OsGaTl [I4mm] by PET-OMat-S (machine-learned potential) → lowest optical-branch frequency at the BZ center (negative for an imaginary mode) 54.78 1/cm